Simulation summary

Y3ZrRh4 in P4/mmm, #123, substitutional Sr impurity at the Y site (14-fold site), 1 in 12 | r2SCAN | density of states within about 0.4 eV of the Fermi level: 0.520 states/eV per atom
Nb3Cr in Fm-3m, neutral Nb vacancy (next to 4 Cr and 4 Nb), 32-atom cell | LAK | density of states within about 0.4 eV of the Fermi level: 1.086 states/eV per atom
CaIn2Bi in P4/mmm, neutral Ca interstitial, 32-atom cell | r2SCAN | density of states within about 0.4 eV of the Fermi level: 0.397 states/eV per atom
SnSi3C in Cm, #8 | r2SCAN | density of states within about 0.4 eV of the Fermi level: 0.145 states/eV per atom
Pd5In in R32, #155 | MS-PBEl | density of states within about 0.4 eV of the Fermi level: 1.028 states/eV per atom
TiTa2NbC4 in P4/mmm, #123, neutral Nb antisite on the Ta site, 32-atom cell | r2SCAN+SOC | density of states within about 0.4 eV of the Fermi level: 0.310 states/eV per atom
ordered Mg2In2.5Ga0.5 in P-1, #2, neutral In antisite on the Mg site (next to 1 Ga, 8 In and 3 Mg), 30-atom cell | rev-vdW-DF2 | density of states within about 0.4 eV of the Fermi level: 0.393 states/eV per atom
NbMo3S3Se5 in Cm, #8 | LDA | density of states within about 0.4 eV of the Fermi level: 0.338 states/eV per atom